| Formula | Symmetry | Case | Functional | n-type Seebeck coefficient S (n = 10²⁰ cm⁻³, T = 600 K, scattering rate ∝ DOS) [μV K⁻¹] | Thermopower at p = 10²⁰ cm⁻³ and T = 600 K with a scattering rate proportional to the density of states [μV K⁻¹] |
|---|---|---|---|---|---|
| rhombohedral AlCdSbTe | R3m | temperature: 600, bands: hse06, doping: 20 | Boltzmann transport with scattering in proportion to the density of states (r2SCAN's bands fitted to HSE06's, with spin-orbit coupling) | 33 | 76 |
| ZnS | P6222 | temperature: 600, bands: hse06, doping: 20 | Boltzmann transport with scattering in proportion to the density of states (r2SCAN's bands fitted to HSE06's, with spin-orbit coupling) | -13 | 97 |
| tetragonal thorium oxytelluride | P4/nmm | temperature: 600, bands: hse06, doping: 20 | Boltzmann transport with scattering in proportion to the density of states (r2SCAN's bands fitted to HSE06's, with spin-orbit coupling) | -71 | 32 |